Calculated properties

Fe6AlSnC2 (I4/mmm) was studied in PET-OMat-S (machine-learned potential), where its volume equals 11 Å³/atom.